With HSE06 ΔSCF on r2SCAN+rVV10 geometries, we obtain for a C atom (in C2H6Al; bonded to 3 H and Al; one of 2 alike) of reacted AlMe3 (split into C2H6Al (on O) and C2H6 (with CH3 from the slab, with no bond to the surface)) on (101) surface of α-cristobalite SiO<sub>2</sub> with OCH<sub>3</sub> at a coverage of 4.9 nm⁻² (coverage 0.61 per nm²) (remark: its lab check passed, but had no case like this; other products may be lower) a BE(C 1s) relative to E<sub>vac</sub> of the surface prior to adsorption (single-line experimental calibration) of 287.64 eV.

With PBEsol ΔSCF on r2SCAN+rVV10 geometries, we obtain for a C atom (bonded to O and Cr; one of 5 alike) of intact adsorbed Cr(CO)6 on hydroxylated (-111) face of monoclinic-phase HfO<sub>2</sub> bearing 2.3 terminal and 2.3 bridging OH groups per square nanometer (coverage 0.76 per nm²) (remark: its lab check passed, but had no case like this; a bond of the surface opens; less sure, as electrons probably drifted into a level that the hole pulls down) a BE(C 1s) relative to E<sub>vac</sub> of the surface prior to adsorption (single-line experimental calibration) of 291.85 eV.

Calculations on a C atom (bonded to 3 H and C; one of 8 alike) of intact adsorbed Hf(OiPr)4 on amorphous Al<sub>2</sub>O<sub>3</sub> with 7.2 OH groups/nm² (coverage 0.45 per nm²) with PBEsol ΔSCF on r2SCAN+rVV10 geometries (remark: its lab check passed, but had no case like this; one small patch, and a learned potential made the glass; the surface is metastable, as it has a lower form) yield a BE(C 1s) relative to E<sub>vac</sub> of the surface prior to adsorption (single-line experimental calibration) of 289.41 eV.